DFT results

Calculations on WB6O12 in R-3, no. 148 with r²SCAN yield a magnetic moment per atom of 0.00 μB/atom.

With HSEsol, we obtain for Cs5AsS4F2 in Amm2 a magnetic moment per atom of 0.00 μB/atom.

With r2SCAN+rVV10, we obtain for NaSrZr2Zn6 in R3m, no. 160 a magnetic moment per atom of 0.00 μB/atom.

Calculations on CaMgBi in I4/mmm, no. 139 with r2SCAN+rVV10 yield a magnetic moment per atom of 0.00 μB/atom.

Calculations on Co31Pt9Cu6Ge2 in P3m1 with r²SCAN (remark: the magnetic order is undecided) yield a magnetic moment per atom of 1.25 μB/atom.

Calculations on ScZr5O6 in P-6, no. 174 with r²SCAN yield a magnetic moment per atom of 0.00 μB/atom.

With r²SCAN, we obtain for BaLa9Ge2S8 in Pmma, no. 51 a magnetic moment per atom of 0.00 μB/atom.

Calculations on Cs3ICl2 in P4/mmm, no. 123 with r2SCAN+rVV10 yield a magnetic moment per atom of 0.00 μB/atom.

With r²SCAN, we obtain for K2CuHgInS4 in C2/c, no. 15 a magnetic moment per atom of 0.00 μB/atom.

With r²SCAN, we obtain for Al2BiSb in P-4m2, no. 115 a magnetic moment per atom of 0.00 μB/atom.

With r²SCAN, we obtain for KLiAu in P4/nmm a magnetic moment per atom of 0.00 μB/atom.

Calculations on VBO4 in I-4, no. 82 with GGA-PBEsol yield a magnetic moment per atom of 0.00 μB/atom.

With r2SCAN0, we obtain for Y2Mo3O12 in R-3c, no. 167 a magnetic moment per atom of 0.00 μB/atom.

Calculations on Nd3BeAlS7 in P63mc, no. 186 with r²SCAN (remark: 4f moments left out) yield a magnetic moment per atom of 0.00 μB/atom.

With r2SCAN+rVV10, we obtain for ScAl3Te6 in P-31c a magnetic moment per atom of 0.00 μB/atom.

Calculations on Ti2MoHg in P4/mmm, no. 123 with r2SCAN+rVV10 yield a magnetic moment per atom of 0.00 μB/atom.